Calculated properties

| Crystal | Space group | Case | Functional | Result |
|---|---|---|---|---|
| Ti2MoPd | P4/mmm | - | r2SCAN+rVV10 | calculated density 7.99 g/cc; energy relative to competing phases -48 meV/atom; cohesion energy 5.50 eV atom⁻¹; total DOS at the Fermi energy 0.61 per eV per atom |
| cubic Hf3N4 | I-43d | neutral N vacancy, N-rich | r2SCAN | formation energy 3.21 eV |
| pyrite-type MgSe2 | - | - | r2SCAN+rVV10 | magnetization M 0.00 Bohr magnetons per atom |
| TiV2 | I4/mmm | - | PBEsol | magnetization M 0.00 Bohr magnetons per atom |
| Cu2BeSnTe4 | I-42m | - | HSE06 | computed direct band gap 0.43 eV; computed band-gap energy (incl. SOC) 0.10 eV |
| Ba2Ga2O5 | Pbca | - | r2SCAN | E_form -2.54 eV atom⁻¹ |
| RaSiO3 | P212121 | - | r2SCAN | calculated density 5.88 g/cc; energy relative to competing phases -10 meV/atom; cohesion energy 6.10 eV atom⁻¹ |
| Ti2SbTe2 | R-3m | - | r2SCAN+D4 | shear elastic modulus 22 GPa; Young's modulus E 56 GPa |
| Mo9NiSi6 | I-42m | (111) slab, NM calculation | r2SCAN | surface energy γ 2.47 J m-2 |
| C3S2 | Cmce | (021) surface | r2SCAN+rVV10 | surface energy γ 0.14 J m-2 |
| Hg12Ga | Im-3 | - | r2SCAN+rVV10 | calculated density 12.92 g/cc; cohesion energy 0.89 eV atom⁻¹; total DOS at the Fermi energy 0.22 per eV per atom |
| Ca2Si5N8 | Cc | - | r2SCAN's harmonic phonons | band gap shift due to zero-point motion in a fixed cell, with phonons from r2SCAN -451 meV; fixed-cell band-gap renormalisation at 300 K using r2SCAN phonons -536 meV |
| LiCaSb | F-43m | - | r2SCAN+rVV10 | K0 40 GPa |
| Zn2AlAsS2 | P3m1 | - | r2SCAN | shear elastic modulus 39 GPa; Young's modulus E 99 GPa |
| CsBrF | I4/mmm | - | HSE06+D3 | volume per atom 29.7 Å3/atom |
| PbY2Te4 | C2/m | - | r2SCAN+rVV10 | K0 31 GPa |
| LiBiTe2 | R-3m | neutral Te vacancy | r2SCAN+rVV10 | total magnetic moment difference (cell with one vacancy minus perfect cell) 0.00 μB |
| Zr8C4O3 | C2/m | - | PBEsol | K0 207 GPa |
| Ba3Sn2 | R-3 | (11-20) slab | r2SCAN | surface energy γ 0.48 J m-2 |
| AuZnGa | F-43m | - | r2SCAN | volume per atom 18.4 Å3/atom |
| Ni4Si | I4/m | - | r2SCAN | K0 237 GPa |
| Rh3InSnSe2 | R-3m | - | HSE06 | computed electronic band gap 0.32 eV |
| protoenstatite (MgSiO3) | - | native Si interstitial | the study of a defect (r2SCAN, against HSE06's band edges) | E_f(defect) at EF = (EV + EC)/2 for the most favorable chemical potentials 3.89 eV; interstitial formation energy at mid-gap (elemental reference) 3.89 eV |
| Ag4O3 | I4_1/amd | - | r2SCAN | calculated density 7.07 g/cc; energy relative to competing phases 18 meV/atom; cohesion energy 2.98 eV atom⁻¹ |